formula; symmetry; method; remark; maximum zone-center phonon frequency (no LO-TO splitting) [1/cm]
CdZnK2STe2; Cm, monoclinic; r²SCAN; without LO-TO splitting; 342
Mg3CdSeTe3; P3m1, trigonal; HSE; without LO-TO splitting; 301